DFT results

crystal & space group & theory & calculated Eg (direct) [eV] \\
\hline
AsBrCdHg & #51 & DFT-HSE06 & 2.03 \\